Mo2Ni3P (P63/mmc): calculated and measured properties

Lattice constant a: calculated: GGA-PBEsol 4.697 Å; GGA-PBE 4.749 Å | lab: 4.688 Å (MgZn2 type, X-ray diffraction)
Lattice constant c: calculated: GGA-PBE 7.386 Å; GGA-PBEsol 7.317 Å | lab: 7.601 Å (MgZn2 type, X-ray diffraction)
Density: calculated: GGA-PBEsol 9.464 g/cm³; r2SCAN meta-GGA 9.34 g/cm³ | lab: 9.15 g/cm³ (MgZn2 type, X-ray density, X-ray diffraction)